Calculated properties

formula	symmetry	system	method	remark	result
(100) face of Si0.5Ge0.5 with a dimer reconstruction of 2×1 periodicity and one chemisorbed chlorine per dimer atom	-	one impact of a neutral 5 eV H atom, incident along the normal, on a line that passes 0.53 Å from Cl 2.0 Å above the top and 1.22 Å from Ge at the top, slab at 0 K, at the moment of the greatest force on the projectile	PBEsol on r2SCAN geometries	not checked against measurements; one trajectory, not a mean	potential energy (relative to the slab at rest and the projectile far away) 3.22 eV
Ni on W's site beside a vacancy of Se in free-standing monolayer 2H-WSe2	-	-	r2SCAN+rVV10	a lower bound, as the guest's own compounds aren't counted; not checked against measurements	formation energy when neutral (W-rich, with Ni from fcc Ni) 3.92 eV; formation energy when neutral (Se-rich, with Ni from fcc Ni) 3.11 eV
monolayer of In2SSe2 adopting the α-In2Se3 structure, layer sequence Se–In–S–In–Se from top to bottom	-	in a form with sixfold metals and the middle anion off-centre, on the polar form's lattice	r2SCAN+rVV10	not checked against measurements	energy relative to the polar form 51.67 meV per 5-atom cell
the reaction SiF2I* → SiF2* + I* on Si-terminated Mo5Si3(110)	-	-	harmonic transition-state theory on RPBE//rev-vdW-DF2	-	log10 of the forward rate constant in s⁻¹ (200 °C) 9.7; log10 of the forward rate constant in s⁻¹ (300 °C) 10.2; log10 of the forward rate constant in s⁻¹ (400 °C) 10.5; log10 of the backward rate constant in s⁻¹ (300 °C, per site at unit coverages) 1.3
monoclinic ZrO2	P21/c	Si_{Zr}–Sr_{Zr} complex, charge -1, spin 1/2, about C1 symmetry, nucleus: Zr with 7 O at 2.03 to 2.24 Å, 2.21 Å from the atom with the most spin	PBEsol on HSE06 geometries	this charge is never the stable one; the isotropic part lacks core polarization	axial ⁹¹Zr hyperfine coupling b (A∥ = a + 2b) 0.35 MHz
Sb solute at the fcc Cu Σ5 (001) twist grain boundary	-	one solute atom per 0.64 nm²	PBEsol	the same calculation in r2SCAN missed its lab check	segregation energy from a substitutional site in bulk Cu (negative if bound) (most stable site) -0.72 eV
Sb2Te3	-	PKA on the Te sublattice, tetradymite structure, bonded to 6 Sb, 140-atom cell at 0 K, at r2SCAN+rVV10's lattice, kicked about 3° off [10-10], 36° from pointing at a bonded neighbour, on a line that passes 1.9 Å from the Sb atom 2.6 Å ahead, one trajectory after a recoil of 10.9 eV	r2SCAN molecular dynamics	-	potential energy over the perfect crystal's (at 82.1 fs) 5.70 eV; potential energy over the perfect crystal's (at 118.16 fs) 6.68 eV; potential energy over the perfect crystal's (at 178.16 fs) 8.26 eV; potential energy over the perfect crystal's (at 260.66 fs) 7.35 eV; potential energy over the perfect crystal's (at 395.59 fs) 4.65 eV; potential energy over the perfect crystal's (at 590.59 fs) 5.99 eV
layered hexagonal phase of GaN containing zinc at 37.5% and molybdenum at 12.5% of the cation sites, constrained to stay flat	-	stress-free, one quasi-random Ga24Zn18Mo6N48 cell	r2SCAN+rVV10	an electronic state is unsure	mean Bader charge of Ga 1.68 e; mean Bader charge of Zn 1.14 e; mean Bader charge of Mo 2.19 e; mean Bader charge of N -1.54 e